compound	symmetry	case	method	remark	result
the Pd vacancy on Si-terminated MnP-type PdSi(100)	-	ideal cut	RPBE	the same calculation in r2SCAN missed its lab check on pure metals' adatoms; its lowest form is Si vacancy plus Si on Pd's site; another, rearranged cut of this plane is lower; this ideal face wouldn't be stable in equilibrium	activation energy for migration along [010] 1.13 eV; E‡ for migration parallel to [010], relative to the unreconstructed defect configuration 0.71 eV; migration energy perpendicular to [010] 1.21 eV; Em across [010] (from the lowest metastable state on the path) 0.95 eV; transition state energy ETS across [010] with the unreconstructed defect as the energy zero 0.78 eV
Ti3SiC2 (titanium silicocarbide)	P63/mmc, No. 194	vacancy-mediated migration of La, on Si's site, paired with a vacancy of Si	DFT-r2SCAN	not checked against measurements; activation energies built on it missed their lab check	activation energy for migration within the (001) plane 0.55 eV; peak energy of the highest impurity–vacancy exchange step, measured from the most strongly bound impurity–vacancy pair 0.33 eV
diffusion of the pair of substitutional Al and a vacancy on Ti sites along the (131) twin boundary in C54 TiSi2	-	with a the shortest axis and c the longest	RPBE	not checked against measurements; a path might leave an antisite behind; a lower path may exist	migration energy barrier in the [10-1] direction 3.47 eV; in-plane diffusion barrier ⊥ [10-1] 4.28 eV; lowest-direction migration energy relative to bulk -0.29 eV; migration barrier in the easiest direction minus the bulk's, plus the segregation energy -1.82 eV
Mo2C (dimolybdenum carbide)	Pbcn, No. 60	vacancy-mediated migration of Be, on Mo's site, paired with a vacancy of Mo, axes a < c < b	PBEsol on r²SCAN geometries	not checked against measurements; activation energies built on it missed their lab check	diffusion barrier along [001] 2.47 eV; upper bound on the migration barrier within the (010) plane 2.87 eV; upper bound on the 3D migration barrier 3.04 eV; peak energy of the highest impurity–vacancy exchange step, measured from the most strongly bound impurity–vacancy pair 1.16 eV
TiSi	Pnma	Zr migration by the vacancy mechanism, on Ti's site, paired with a vacancy of Ti, axes b < c < a	PBEsol on r²SCAN geometries	not checked against measurements; activation energies built on it missed their lab check	diffusion barrier along [010] 3.53 eV; upper bound on the 3D migration barrier 4.00 eV; peak energy of the highest impurity–vacancy exchange step, measured from the most strongly bound impurity–vacancy pair 3.21 eV
TiAlN2	I41/amd	Cd migration by the interstitial mechanism, an ordered alloy	PBEsol on r²SCAN geometries	not checked against measurements; a lower, disordered structure isn't counted	diffusion barrier along [100] 2.09 eV; activation energy for migration in three dimensions 2.34 eV; dissolution energy of Cd at the rate-limiting saddle point (reference: bulk cadmium) 14.20 eV
HfC (hafnium monocarbide)	Fm-3m, No. 225	vacancy-mediated migration of Pt, on Hf's site, paired with a vacancy of Hf	RPBE on r²SCAN geometries	not checked against measurements; an upper bound; activation energies built on it missed their lab check	activation energy for migration in three dimensions 5.78 eV; peak energy of the highest impurity–vacancy exchange step, measured from the most strongly bound impurity–vacancy pair 4.00 eV
WN (tungsten mononitride)	Pm-3m, No. 221	diffusion of interstitial K	PBEsol on r²SCAN geometries	not checked against measurements	activation energy for migration in three dimensions 3.99 eV; dissolution energy of K at the rate-limiting saddle point (reference: bulk potassium) 9.70 eV
Ti2CN	I41/amd, No. 141	Ti-vacancy-assisted migration of Ti-site Ta, an ordered alloy	DFT-r2SCAN	not checked against measurements; activation energies built on it missed their lab check	diffusion barrier along [100] 4.93 eV; upper bound on the 3D migration barrier 5.61 eV; peak energy of the highest impurity–vacancy exchange step, measured from the most strongly bound impurity–vacancy pair 4.93 eV
Ta2C (tantalum hemicarbide)	P-3m1, No. 164	diffusion of interstitial Au	DFT-r2SCAN	not checked against measurements	activation energy for migration within the (001) plane 3.66 eV; upper bound on the 3D migration barrier 4.70 eV; dissolution energy of Au at the rate-limiting saddle point (reference: bulk gold) 10.79 eV
AlMo3	Pm-3n, No. 223	vacancy-mediated migration of Si, starting from Si on Mo's site and a vacancy of Mo, whose lowest pair has Si moved to Al's site	optB86b-vdW on r²SCAN geometries	not checked against measurements; an upper bound; activation energies built on it missed their lab check	activation energy for migration in three dimensions 2.81 eV; peak energy of the highest impurity–vacancy exchange step, measured from the most strongly bound impurity–vacancy pair 2.06 eV
NbC	Fm-3m	Ni migration by the vacancy mechanism, on Nb's site, paired with a vacancy of Nb	optB86b-vdW on r²SCAN geometries	not checked against measurements; a lower path may be missing; activation energies built on it missed their lab check	activation energy for migration in three dimensions 3.73 eV; peak energy of the highest impurity–vacancy exchange step, measured from the most strongly bound impurity–vacancy pair 0.54 eV
IrSi	Pnma	Pt migration by the vacancy mechanism, on Ir's site, paired with a vacancy of Ir, axes b < a < c	DFT-r2SCAN	not checked against measurements; an upper bound; activation energies built on it missed their lab check	diffusion barrier along [010] 3.08 eV; upper bound on the 3D migration barrier 3.23 eV; peak energy of the highest impurity–vacancy exchange step, measured from the most strongly bound impurity–vacancy pair 2.80 eV
Cu (copper)	Fm-3m, No. 225	vacancy-mediated migration of La, on Cu's site, paired with a vacancy of Cu	PBEsol on r²SCAN geometries	not checked against measurements	activation energy for migration in three dimensions 1.30 eV; peak energy of the highest impurity–vacancy exchange step, measured from the most strongly bound impurity–vacancy pair 1.30 eV; vacancy–solute binding energy, positive for attraction 1.34 eV
V2N	P-31m	Cd migration by the vacancy mechanism, on V's site, paired with a vacancy of V	DFT-r2SCAN	not checked against measurements; activation energies built on it missed their lab check	activation energy for migration in three dimensions 2.88 eV; peak energy of the highest impurity–vacancy exchange step, measured from the most strongly bound impurity–vacancy pair 1.18 eV
IrAl	Pm-3m	Hf migration by the vacancy mechanism, on Al's site, paired with a vacancy of Al	RPBE on r²SCAN geometries	not checked against measurements; activation energies built on it missed their lab check	activation energy for migration in three dimensions 3.19 eV; peak energy of the highest impurity–vacancy exchange step, measured from the most strongly bound impurity–vacancy pair 3.19 eV
rutile stannic oxide	-	diffusion of interstitial Br, path: the lowest for long-range travel along one line, charge +1	DFT-r2SCAN	not checked against measurements	Em 0.42 eV
Ta4N5	I4/m, No. 87	diffusion of interstitial Sb	PBEsol on r²SCAN geometries	not checked against measurements; a lower, disordered structure isn't counted; a lower resting form isn't counted; a lower path may be missing	diffusion barrier along [001] 4.39 eV; upper bound on the 3D migration barrier 4.90 eV; dissolution energy of Sb at the rate-limiting saddle point (reference: bulk antimony) 10.99 eV; migration barrier for purely interstitial diffusion, without occupying a host lattice site 4.21 eV
diffusion of the pair of substitutional P and a vacancy on Si sites in bulk MnP-type NiSi	-	-	RPBE	not checked against measurements	migration energy barrier 1.38 eV
Ag (elemental silver)	Fm-3m, No. 225	vacancy-mediated migration of Si, on Ag's site, paired with a vacancy of Ag	optB86b-vdW on r²SCAN geometries	not checked against measurements	activation energy for migration in three dimensions 0.42 eV; peak energy of the highest impurity–vacancy exchange step, measured from the most strongly bound impurity–vacancy pair 0.41 eV; vacancy–solute binding energy, positive for attraction 0.07 eV
zinc-blende GaP	F-43m	Ti migration by the interstitial mechanism, path: the lowest for long-range travel, charge +1	DFT-r2SCAN	not checked against measurements	Em 1.77 eV; volume of migration, defined as +∂Em/∂p 10.2 Å3; minimum ∂Em/∂ε_biax over orientations, (001) plane, tensile strain positive -66 meV/%; highest slope of migration energy vs. tensile biaxial strain in the (001) plane among hop orientations -60 meV/%; lowest (signed) strain coefficient of the migration energy among orientations, under uniaxial tension along [110] -63 meV/%; upper limit over orientations of the slope of hopping barrier versus tensile strain, uniaxial loading along [110] 4 meV/%
Ni2Si	Pnma	Ga migration by the vacancy mechanism, on Ni's site, paired with a vacancy of Ni, axes b < a < c	RPBE on r²SCAN geometries	not checked against measurements; activation energies built on it missed their lab check	diffusion barrier along [010] 1.02 eV; upper bound on the 3D migration barrier 1.25 eV; peak energy of the highest impurity–vacancy exchange step, measured from the most strongly bound impurity–vacancy pair 0.96 eV
diffusion of the pair of substitutional Cu and a vacancy on Si sites in bulk fluorite NiSi2	-	-	RPBE	not checked against measurements	migration energy barrier 1.33 eV
diffusion of the interstitial B along the (211) twin boundary in θ-CuAl2	-	-	DFT-r2SCAN	not checked against measurements	migration energy barrier in the [01-1] direction 1.34 eV; in-plane diffusion barrier ⊥ [01-1] 1.34 eV; lowest-direction migration energy relative to bulk 1.06 eV; migration barrier in the easiest direction minus the bulk's, plus the segregation energy 0.44 eV